Computed values

Compound; Symmetry; Method; E_form [eV/atom]
LaIrAs₂; R3̄m; r²SCAN; -1.1